DFT results

Formula & Symmetry & System & Theory & Remark & Result \\
\hline
In-Ga-Zn oxide (amorphous, 3:1:1 metal atomic ratio) & - & O atom (bonded to 1 In, 2 Ga and 1 Zn; 3.20 Å from the defect) at an O vacancy holding two H (charge +2; as one H on metal and a hydroxyl; the missing O was bonded to 3 In and 1 Ga; nearest metals Ga at 1.7 Å, In at 2.3 Å, In at 2.6 Å, In at 2.9 Å and In at 3.3 Å) & HSE06 on r2SCAN geometries & such values missed their lab check; a learned potential made the glass & C_Q(¹⁷O) 4.70 MHz \\
gaseous Y(iPr-fmd) & - & name: (N,N'-diisopropylformamidinato)yttrium & binary-encounter-Bethe (BEB) theory on Hartree-Fock orbitals with an ωB97M-V threshold & not checked against measurements; Hartree-Fock's electronic state may differ from DFT's & 8 eV total electron ionisation (EI) cross-section 3.64 Å²; 10 eV total electron ionisation (EI) cross-section 5.41 Å²; 12 eV total electron ionisation (EI) cross-section 6.79 Å²; 15 eV total electron ionisation (EI) cross-section 9.01 Å²; 20 eV total electron ionisation (EI) cross-section 14.0 Å²; 30 eV total electron ionisation (EI) cross-section 21.0 Å² \\
dissociation of adsorbed SiHCl3 into adsorbed SiCl3 and H on Rh(111) & - & - & harmonic transition-state theory on RPBE//rev-vdW-DF2 & it probably has a faster way to split; no saddle, as the path falls straight to the products; the reactant is unbound in this method, so this means little & log10 k_fwd (s⁻¹) at 200 °C 13.0; log10 k_fwd (s⁻¹) at 300 °C 13.1; log10 k_fwd (s⁻¹) at 400 °C 13.0 \\
aqueous reaction [PH(O)2(OCH2CH3)]⁻ + H2O → CH3CH2OH + [PH(O)2(OH)]⁻ & - & in pure water, 1 M undissociated molecules, continuum solvation only & DLPNO-CCSD(T)/CBS//B3LYP-D4 plus ωB97M-V/SMD solvation & checked against only a few measurements & Δ_rG(25 °C) -1.5 kJ/mol \\
In-Ga-Zn oxide (amorphous, 2:2:1 metal atomic ratio) & - & Zn atom (bonded to 3 O at 1.90 to 2.00 Å), pristine structure from quench run 7 & HSE06 on r2SCAN geometries & such values missed their lab check; a learned potential made the glass & ⁶⁷Zn quadrupole coupling C_Q (eQV_zz/h) 39.9 MHz \\
w-BeO:Mg with Mg at 16.7% of cation sites & - & 0 GPa, Be40Mg8O48 quasirandom supercell, single configuration, one polar domain & r2SCAN meta-GGA & not checked against measurements & 33 component of the piezoelectric strain tensor d 3.7 pm/V; 31 component of the piezoelectric strain tensor d -1.6 pm/V; 15 component of the piezoelectric strain tensor d -1.1 pm/V; effective d33,f of a film clamped by its substrate, along c 2.68 pm/V \\
Si(100)-(2×1), with one Cl on each dimer atom & - & C atom (in C4H10AlO; bonded to H, O and 2 C) of reacted AlMe2(OiPr) (split into C4H10AlClO (with Cl from the slab, with no bond to the surface) and CH3 (on Si)), coverage 0.85 per nm² & r2SCAN+rVV10 & other products may be lower & C-H bond distance 1.10 Å; C-O bond distance 1.42 Å; length of the C–C bond 1.52 Å; height h above the top non-H atom of the adsorbate-free slab 2.7 Å \\
baddeleyite (zirconia) & - & Os dopant on a Zr site, net spin moment: 1 μB for charge -1, 0 μB for charge -2 & r2SCAN meta-GGA & the carrier changes its orbital on the way; the host also self-traps holes; from an extrapolated curve; such barriers missed their lab check, and real ones can be far lower & classical thermal barrier for hole capture from the 1D configuration-coordinate model, starting charge state -2 1.97 eV \\
low-density amorphous InGaZnO4 (4.75 g/cm³) & - & In atom (bonded to 5 O at 2.06 to 2.40 Å), pristine structure from quench run 5 & HSE06 on r2SCAN geometries & such values missed their lab check, which had only other elements; a learned potential made the glass & ¹¹⁵In NMR quadrupolar coupling parameter C_Q 174 MHz \\
reaction MoCpN(CO)* → MoCp(CO)* + N* on Mo(110) & - & - & harmonic transition-state theory on optB88-vdW//rev-vdW-DF2 & the same calculation in rev-vdW-DF2 missed its lab check on barriers; close to its periodic image, so may depend on the cell's size & log₁₀(k_−1/s⁻¹), reverse step, per site with θ = 1 for each reacting adsorbate, T = 300 °C 10.8 \\
In-Ga-Zn oxide (amorphous, 1:1:2 metal atomic ratio) & - & O atom (neighbours Ga at 1.83 Å (which has 3 O), Ga at 1.84 Å (4 O), Zn at 2.05 Å (4 O); 3.64 Å from the defect) at an O vacancy (charge +1; the missing O was bonded to 1 In, 1 Ga and 2 Zn; nearest metals Zn at 2.2 Å, Ga at 2.3 Å, In at 2.5 Å, Zn at 2.7 Å and Zn at 2.9 Å) & HSE06 on r2SCAN geometries & not checked against measurements; a learned potential made the glass; this form is never the stable one in HSE06 & one-third of the trace of the ¹⁷O hyperfine tensor -62.5 MHz; smallest-magnitude principal value of the ¹⁷O hyperfine tensor -45.5 MHz; principal value of A(¹⁷O) with the second-largest magnitude -46.0 MHz; ¹⁷O hyperfine principal value (largest in magnitude) -96.0 MHz \\
gaseous MnMe(CO)4 & - & name: tetracarbonyl(methyl)manganese & ωB97M-V//ωB97X-D3(BJ) & - & weight of Mn-centered 3d orbitals in the relaxed anion's excess-electron orbital 48 %; weight of C-centered 2p orbitals in the relaxed anion's excess-electron orbital 27 %; weight of O-centered 2p orbitals in the relaxed anion's excess-electron orbital 12 %; weight of C-centered 2s orbitals in the relaxed anion's excess-electron orbital 5 %; fraction of the relaxed anion's excess-electron orbital outside the occupied free-atom shells 5 %; root-mean-square radius of the excess electron's orbital at the optimized anion geometry 1.7 Å \\
splitting of Al(CH2CHCH2)(CH3)* into Al(CH3)* + CH2CHCH2* on the mixed aluminum/cobalt-terminated CoAl(110) surface & - & - & rev-vdW-DF2 & this method puts whole depositions too far uphill & ΔE_rxn (species adsorbed separately) -0.24 eV \\
restructured amorphous Al2O3 surface bearing OH groups following uptake of 5.4 HF per nm² & - & surface unit cell of 1.11 nm² & r2SCAN+rVV10 & a rebuilt layer, which a real surface needn't reach; one patch of a glass that a learned potential made & mean Bader charge of added F bonded to 1 Al -0.87 e; average F–Al bond length of added F bonded to 1 Al 1.764 Å \\
gas-phase reaction Sb(NMe2)3 + HF → SbF(NMe2)2 + HNMe2 & - & - & ωB97M(2)//PBE0-D3(BJ) & not checked against measurements; the reactants first form a complex; the barrier from the reactants' complex may be much higher & single-step enthalpy barrier at 298 K from separated reactants -39.4 kJ/mol \\
amorphous In-Zn oxide (In:Zn = 1:2) & - & O atom (bonded to 1 In and 3 Zn; 3.52 Å from the defect) at interstitial H (charge -1; as a hydroxyl; nearest metals Zn at 2.5 Å, Zn at 2.5 Å, Zn at 2.7 Å, In at 2.9 Å and Zn at 3.1 Å) & r2SCAN meta-GGA & not checked against measurements; a learned potential made the glass; it may ionize in a larger cell; metals trap two of the electrons, and in HSE06 such forms are almost never as stable as charge +1; includes a lasting rearrangement of the glass; without the cell's charged background, about 0.2 eV higher per unit of positive charge; with the core hole its sign may differ & initial-state O 1s core-level binding energy shift relative to the O average in the defect-free film 0.04 eV; initial-state chemical shift of the O 1s XPS binding energy from the same atom's defect-free value 0.14 eV \\
glassy phosphosilicate network of composition Si32P4O74 with 0.125 P atoms per Si & - & one triplet O2 molecule, at one cell's bottleneck, in a ring of 9 Si, 1 P and 10 O atoms, centred 2.18 Å from the nearest atom of the undisturbed glass, closest contact O to O 2.55 Å, at the transition state & r2SCAN+rVV10 & the glass is a bond-switching model; the search can miss sites where the gas takes an electron or reacts & guest harm. vib. freq. (highest, glass fixed) 1620 cm^-1; 2nd highest harmonic vibrational wavenumber of the guest in the rigid glass 260 cm^-1; 3rd highest harmonic vibrational wavenumber of the guest in the rigid glass 250 cm^-1; rigid-host harmonic frequency ω of guest mode 4 (in descending order of frequency) 200 cm^-1; rigid-host harmonic frequency ω of guest mode 5 (in descending order of frequency) 160 cm^-1 \\
rearranged Co(O)H⁺ → CoH + O⁺ (gas phase) & - & - & ωB97M-V//ωB97X-D3(BJ) & not checked against measurements; unsure, as CCSD(T) disagrees & fragmentation energy at 0 K 11.06 eV \\
gas-phase dissociation SiPhF2 → SiF2 + Ph & - & - & PBE0-D3(BJ)//ωB97X-D3(BJ) & not checked against measurements & ΔE_diss(0 K) 2.31 eV \\
5-layer stack of MoS2 in AbA CaC BcB CbC BaB stacking & - & anion positions in capital letters, lowest atomic plane first & DFT-LDA & not checked against measurements & lattice constant (fixed at the monolayer value) 3.120 Å; electrostatic potential of the top vacuum region relative to the bottom one 83.0 mV; out-of-plane dipole moment per unit area P_2D (positive upward) 0.735 pC/m \\
monoclinic (P21/c) ZrO2 with Sb on 18.8% of the cation sites and compensating vacancies on 4.69% of the O sites & - & stress-free, one quasi-random Zr26Sb6O61 cell & r2SCAN+rVV10 & - & mean Born charge of antimony 4.14 e; mean Born charge of zirconium 5.40 e; mean Born charge of oxygen -2.71 e \\
Li and Si co-doped wurtzite AlN (2.08% and 4.17% of cation sites, respectively) & - & fully relaxed, single Al45Si2LiN48 SQS & DFT (PBEsol) & the same calculation in r2SCAN+rVV10 missed its lab check & electromechanical coupling coefficient k_t² 7.8 % \\
Cu & Fm-3m & Mn-H pair (Mn on Cu's site and interstitial H), 108-site supercell, 3.13 Å apart, sharing 3 host neighbours, H beside 6 Cu & r2SCAN meta-GGA & - & change in total relaxation volume on association of the two defects 0.1 Å3; largest shift in position of any host atom 0.06 Å; Bader charge on Mn 0.72 e; nearest Mn–Cu separation 2.55 Å; Mn off-site displacement 0.03 Å; Bader charge on H -0.28 e \\
half-Heusler MgCuSb & F-43m & r2SCAN structure & r2SCAN + SOC & - & ρ₀λ product (constant mean free path approximation) 64.7 ×10⁻¹⁶ Ω m² \\
tetragonal SnO2 (P42/mnm) with 6.25% of the Sn atoms replaced by Sb (1.7×10²¹ cm⁻³) & - & regularly spaced neutral dopants, constrained to the pristine r2SCAN cell, no SO coupling & TASK on r2SCAN geometries & the same calculation in HSE06 missed its lab check & optical effective mass along the c axis (undoped host, rigid bands, same electron concentration) 0.406 m_e; basal-plane (⊥ c) electron conductivity mass of the pristine host under equivalent rigid-band n-type doping 0.490 m_e \\
Al-Ta co-doped Pbcn Hf0.5Zr0.5O2 (6.25 cat.% Al, 6.25 cat.% Ta) & - & fully relaxed, single Hf14Zr14Al2Ta2O64 SQS & r2SCAN+rVV10 & - & effective coordination number of Al 5.9; mean bond length at Al sites 1.951 Å; effective coordination number of Hf 5.7; mean bond length at Hf sites 2.076 Å; effective coordination number of Zr 5.8; mean bond length at Zr sites 2.095 Å \\
reaction NH3* → NH2* + H* on Ru(0001) precovered with 0.6 cymene per nm² & - & 1.59 nm² cell, cymene: p-cymene & RPBE//rev-vdW-DF2 & - & transition-state energy relative to the adsorbed reactant 1.30 eV; reverse E_a relative to isolated adsorbed products 1.34 eV \\
Mo-Al compound Mo3Al & No. 223 & Al monovacancy & r2SCAN meta-GGA & this method missed its lab check on diffusion in compounds & migration barrier 4.13 eV; activation energy for diffusion (formation + migration), stoichiometric crystal at 300 °C 7.22 eV \\
the gas-phase dissociative electron attachment e⁻ + CH2OMe → CH3OCH + H⁻ & - & parent molecule: methoxymethyl radical & PBE0-D3(BJ)//ωB97X-D3(BJ) & not checked against measurements & thermochemical threshold E_th(0 K) 3.01 eV \\
fcc Cu(111) / 4 atomic planes of bcc Ta(110) / hcp Ru(0001) junction & - & layers given from bottom to top, coincidence supercell of 25:18:22 surface cells, strain ≤ 1.4%, close-packed directions rotated by 10° then 5° from one crystal to the next & DFT (PBEsol) & the same calculation in r2SCAN missed its lab check; an idealized interface & work of adhesion (between the lower Cu and the Ta) 3.63 J/m²; work of adhesion W_ad at the Ta/upper Ru interface 5.44 J/m2 \\
In-Ga-Zn oxide (amorphous, 1:3:2 metal atomic ratio) & - & O atom (bonded to 1 In and 3 Zn; 3.03 Å from the defect) at an O vacancy holding two H (charge 0; as two H on metals; the missing O was bonded to 2 In and 1 Ga; nearest metals In at 1.8 Å, Ga at 1.8 Å, In at 2.3 Å, Ga at 3.1 Å and Ga at 3.2 Å) & r2SCAN meta-GGA & not checked against measurements; a learned potential made the glass; with the core hole its sign may differ & initial-state O 1s core-level binding energy shift relative to the O average in the defect-free film -0.22 eV; initial-state chemical shift of the O 1s XPS binding energy from the same atom's defect-free value 0.00 eV \\
CaF2(111) surface & - & ligand transfer F* + Si(CH3)4 → CH3* + SiF(CH3)3, which hands CH3 to a top Ca atom (originally bonded to 7 F), surface unit cell of 1.52 nm² & r2SCAN+rVV10 & - & new C–Ca bond length in the product 2.71 Å \\